Calculated properties

Compound	Space group	Theory	Result
tetragonal RbCuMnSe2	I-4m2, no. 119	r²SCAN	electrons per atom (filled shells, Rb 4p) 6.0; band centre from the valence band top (filled shells, Rb 4p) -11.55 eV; electrons per atom (filled shells, Cu 3d) 9.8; band centre from the valence band top (filled shells, Cu 3d) -1.75 eV; electrons per atom (filled shells, Mn 3d) 5.4; band centre from the valence band top (filled shells, Mn 3d) -2.69 eV
monoclinic RbCoIrS3	P21/m, no. 11	r²SCAN	electrons per atom (filled shells, S 3p) 4.7; band centre from the valence band top (filled shells, S 3p) -3.96 eV
orthorhombic ZnTeO4	Pnc2, no. 30	r²SCAN	electrons per atom (filled shells, O 2p) 5.1; band centre from the valence band top (filled shells, O 2p) -3.14 eV
CaLa3Mg4	Pmmm	r²SCAN	electrons per atom (filled shells, La 5d) 2.8; band centre from the Fermi level (filled shells, La 5d) -1.09 eV; electrons per atom (filled shells, La 4f) 0.1; band centre from the Fermi level (filled shells, La 4f) -0.61 eV